formula & symmetry & functional & average volume per atom [Å3/atom] \\
\hline
Hg2SSe & I-42d & r2SCAN+D4 & 27 \\